First-principles data

## low-density a-InGaZnO4 model with ρ = 5.53 g·cm⁻³, O atom (of a hydroxyl; neighbours Zn at 1.97 Å (which has 4 O), Ga at 2.21 Å (5 O), In at 2.25 Å (6 O); H at 0.968 Å; 0.97 Å from the defect) at interstitial H (charge +1; as a hydroxyl; nearest metals Zn at 2.5 Å, Ga at 2.7 Å, In at 2.8 Å, Zn at 2.9 Å and Zn at 3.0 Å)
HSE06 ΔSCF on r²SCAN geometries results
remark: a learned potential made the glass; without the cell's charged background, about 0.2 eV higher per unit of positive charge
oxygen 1s core-level binding energy minus its mean value in the film without defects: 2.06 eV